[DFT-PBE] monoclinic BaSrCa2F8 (P2/m, monoclinic): bulk modulus = 75 GPa
[EAM (force field)] FePtPdNi (Pmmm): bulk modulus = 194 GPa
[PET-MAD-S 1.6 (machine-learned potential)] tetragonal LaYB4C4 (P4/m, tetragonal): bulk modulus = 153 GPa
[PBE+D3(BJ)] hexagonal WVS4 (P-6m2, hexagonal): bulk modulus = 60 GPa
[MACE-MPA-0 (machine-learned potential)] SrCd2PSb (P3m1): bulk modulus = 42 GPa
[DFT-PBEsol] cubic Ga4AsN3 (P-43m, cubic): bulk modulus = 137 GPa
[PET-OMat-S (machine-learned potential)] monoclinic Hf4Zr2C5N (Pm, monoclinic): bulk modulus = 233 GPa
[Stillinger-Weber (force field)] tetragonal Zn5S4Te (I-4m2, tetragonal): bulk modulus = 88 GPa